Compound  Symmetry  Functional  Result
AlLi$_2$Mn$_3$O$_8$  #12  HSE06 hybrid DFT  largest unsigned sphere-projected magnetic moment among manganese sites 3.36 μ_B
TiCrLaRaO$_6$  F$\bar{4}$3m  HSE06 hybrid DFT  largest unsigned sphere-projected magnetic moment among chromium sites 2.42 μ_B